Calculated properties

compound	space group	method	result
LaGaAl3	I4mm	r2SCAN	quadrupole coupling size (Ga) 5.83 MHz; highest NQR line (Ga) 2.92 MHz
Fe4Ir2GaGe	P-4m2, tetragonal	r2SCAN	computed band gap with spin-orbit coupling 0.00 eV
CuAg2Al6	Immm	r2SCAN	mean Bader basin volume (Cu) 28.6 Å³; mean Bader basin volume (Ag) 32.8 Å³; mean Bader basin volume (Al) 10.6 Å³
VCrSi4	C2/m, monoclinic	r2SCAN	unscreened plasma energy of free electrons 3.35 eV; least unscreened plasma energy over polarisations 2.43 eV; lowest plasmon 21.41 eV; sunlight absorbed by an opaque piece 55 %; daylight through a 10 nm film 27 %; width of hyperbolic range 0.00 eV
Ca3NbPd12	P4/mmm	r2SCAN	colour CIELAB (L*) 78; colour CIELAB (a*) 4; colour CIELAB (b*) 5; colour CIELAB (C*) 6
NaVO(AsO4)	P21/c	HSE06	computed least direct gap 3.20 eV
LaZnGa6	P4/mmm	r2SCAN	interband ε2 (0.5 eV) 73; interband ε2 (0.75 eV) 44; interband ε2 (1 eV) 34; interband ε2 (1.25 eV) 30; interband ε2 (1.5 eV) 24; interband ε2 (2 eV) 23
Ba3Ga2Se6	C2/c, monoclinic	r2SCAN+rVV10	gap slope with pressure -39.8 meV/GPa; computed gap slope with log volume 1.30 eV; computed least direct gap slope with log volume 1.30 eV; hydrostatic bulk modulus 32.8 GPa
LiSrScBr6	P-31c, trigonal	r2SCAN+rVV10	energy above hull 32 meV/atom; cohesive energy 3.89 eV/atom; density 3.84 g/cm³
Hf3N2	R3m	r2SCAN	volume 13.9 Å³ per atom
SrCuF6	R-3m, rhombohedral	r2SCAN	resistivity times mean free path along worst axis 49.5 ×10⁻¹⁶ Ω m²; spin polarisation of current 100 %
GaZr4Se8	R-3m, rhombohedral	r2SCAN+rVV10	absorption of a small sphere in water (400 to 700 nm) 14 μm²/μm³; absorption of a small sphere in water (700 to 1350 nm) 2.8 μm²/μm³